{"formula": "monoclinic ZrO2", "case": "Zr-site Si next to Zr-site Sc (Si_Zr–Sc_Zr), charge -1, C1 symmetry, local vibrational mode: the 2nd highest of 3", "xc": "RPBE at r²SCAN's lattice", "remark": "its lab check passed, but had no case like this", "harmonic wavenumber [cm-1]": 845}
{"formula": "m-HfO2", "case": "Hf vacancy next to Hf-site Si (V_Hf–Si_Hf), charge -3, C1 symmetry, local vibrational mode: the highest of 3, mainly a stretch of O-Si", "xc": "PBEsol at r²SCAN's lattice", "remark": "its lab check passed, but had no case like this", "harmonic wavenumber [cm-1]": 1071}
{"formula": "bare Ru(0001)", "case": "band of the rock of CH3 bonded to Si (the higher in wavenumber of 2 such; one mode per cell) at the reacting site after the step SiMe3* → SiMe2* + Me* (earlier: SiMe3(NMe2) dissociates at its bond to NMe2), 1.0 nm² cell", "xc": "DFT (PBEsol)", "remark": "such values missed their lab check in r2SCAN+rVV10; the product may have lower forms", "harmonic wavenumber [cm-1]": 796}
{"formula": "α-cristobalite SiO2(101) with a single-silanol density of 4.9 nm⁻²", "case": "band of the C-H stretch of CH bonded to two C and O (2 modes per cell) at the reacting site after the step O-SiMe3* + [AlMe2(OiPr)]2 → O-Al2Me3(OiPr)2* + SiMe4 (earlier: SiMe3(NMe2) binds at O-H and loses NMe2 as HNMe2), 1.6 nm² cell", "xc": "DFT (PBEsol)", "remark": "such values missed their lab check in r2SCAN+rVV10; the product may have lower forms", "harmonic wavenumber (intensity-weighted mean) [cm-1]": 2943}
{"formula": "zinc-blende ZnS(110) with 1 ML of H2S (one per surface Zn), one-third dissociated into SH and H", "case": "band of the bend of SH bonded to Hf and Zn (the 3rd highest in wavenumber of 4 such; one mode per cell) at the reacting site after the step S-H* + HfCl4 → S-HfCl3* + HCl, 1.2 nm² cell", "xc": "r²SCAN+rVV10", "remark": "the product may have lower forms", "harmonic wavenumber [cm-1]": 410, "harmonic wavenumber with D in place of H [cm-1]": 308}
{"formula": "wurtzite AlN", "sg": "No. 186", "case": "interstitial N next to Al-site B (N_i–B_Al), charge +3, Cs symmetry, local vibrational mode: the 3rd highest of 5, shared by the defect's N and B", "xc": "DFT (r2SCAN)", "remark": "the structure may be metastable in r2SCAN", "harmonic wavenumber [cm-1]": 1190, "harmonic wavenumber (¹⁵N in place of ¹⁴N at the defect's N) [cm-1]": 1169, "harmonic wavenumber (¹⁰B in place of ¹¹B at the defect's B) [cm-1]": 1199, "harmonic wavenumber (¹⁵N in place of ¹⁴N at an N 1.30 Å from the defect's N) [cm-1]": 1183}
{"formula": "clean W(110) surface", "case": "band of the C-H stretch of CH3 bonded to N (the lower in wavenumber of 2 such; 2 modes per cell) at the reacting site after the step SiMe3(NMe2) → SiMe3* + NMe2*, 1.1 nm² cell", "xc": "r²SCAN+rVV10", "remark": "such values missed their lab check in r2SCAN+rVV10; the product may have lower forms", "harmonic wavenumber (intensity-weighted mean) [cm-1]": 2871, "anharmonic wavenumber (Morse estimate) [cm-1]": 2714, "harmonic wavenumber with D in place of H [cm-1]": 2074}
{"formula": "clean Mo(110) surface", "case": "band of the torsion of CH3 bonded to three Mo (one mode per cell) at the reacting site after the step NMe2* → NMe* + CH3* (earlier: NMe2 is adsorbed alone), 1.1 nm² cell", "xc": "DFT (PBEsol)", "remark": "such values missed their lab check in r2SCAN+rVV10; the product may have lower forms", "harmonic wavenumber [cm-1]": 467}